Computed values

Fe2 Mn1 Ni2 (space group R-3m) was studied in DFT-r2SCAN, where its formation energy per atom equals 0.0 eV per atom.
Within DFT-PBEsol, a Nb atom occupying a Hf lattice site (NbHf) (8-fold site) in Ge3 Hf5 (space group P63/mcm) (1 of 20 replaced) is found to have a ΔE_sub of 0.0 eV.
Within DFT-r2SCAN, the (110) face of Ni1 Pt3 (space group Pmmm) (t_film = 8.8 Å) is found to have a work function Φ of 5.4 eV.
The (11-20) face of Fe2 La1 Si1 (space group R3m) (t_film = 5.9 Å) was studied in mBEEF, where its calculated band gap equals 0.0 eV.
Within DFT-PBEsol, a Si atom occupying a Ga lattice site (SiGa) (10-fold site) in Ga5 Mg6 N1 (space group R-3c) (1 of 10 replaced) is found to have a density of states within about 0.4 eV of the Fermi energy of 0.297 states/eV per atom.
Within optB88-vdW, the (001) face of Ag1 Ba1 I3 (space group C2/m) (t_film = 10.2 Å) is found to have a CBM depth below vacuum of 3.1 eV.
Within DFT-HSE06, a neutral Sc vacancy defect (VSc) in Fe4 Ga1 Sc1 (space group F-43m) (periodic cell with 24 atoms) is found to have a density of states within about 0.4 eV of the Fermi energy of 0.478 states/eV per atom, a spin polarisation near the Fermi level of -20.72 %, a total spin moment per cell of 43.37 μ_B and a largest on-site spin moment of 3.008 μ_B.
Within DFT-PBEsol, a S atom occupying a Se lattice site (SSe) in Ag1 Cu8 Se6 (space group R-3) (1 of 12 replaced) (remark: doubtful: the cells may differ in a second way, such as a distortion that only some of them made, so their differences needn't come from the stated change) is found to have a ΔE_sub of -0.1 eV.
The (11-20) surface of SrGa2Si2 (space group P-3m1) (4.2 Å film) was studied in MS-PBEl, where its calculated band gap equals 0.6 eV.
The (110) surface of CsUAuSe3 (space group Cmcm) (8.0 Å film) was studied in DFT-r2SCAN, where its largest on-site spin moment equals 2.147 μ_B.
A neutral Hf vacancy defect (VHf) in Al1 Au1 Hf1 (space group P-6m2) (periodic cell with 36 atoms) was studied in TM (remark: doubtful), where its density of states within about 0.4 eV of the Fermi energy equals 0.544 states/eV per atom.
Ca1 Ge1 Pt2 Si1 (space group P4/nmm) was studied in DFT-PBEsol (remark: without LO-TO splitting), where its ω_max(Γ) equals 388 cm-1.
The (101) surface of Hf4AlP (space group P4/mcc) (8.2 Å film) was studied in DFT-HSE06, where its density of states within about 0.2 eV of the Fermi energy equals 0.529 states/eV per atom.
Within DFT-PBEsol, the (101) face of Ru2 Ti3 (space group P4/mmm) (t_film = 9.0 Å) is found to have an E_surf of 2.9 J m-2.
Within r2SCAN+D3(BJ), a neutral In vacancy defect (VIn) (next to 10 In and 2 Y) in In7 Y1 (space group Fm-3m) (periodic cell with 32 atoms) is found to have a density of states within about 0.4 eV of the Fermi energy of 0.478 states/eV per atom.
Within DD-RSH-CAM, Cd1 In4 O8 Zn1 (space group C2/m) is found to have a calculated widest DOS gap near the Fermi level EF of 2.865 eV and a calculated highest occupied to lowest unoccupied eigenvalue gap of 2.865 eV.